Computed values

Formula & Symmetry & System & Method & Formation energy [eV/atom] \\
\hline
AuAgS & Ima2, No. 46 & P1 site ordering, fraction of unlike pairs = 50% & rev-vdW-DF2 & -0.03 \\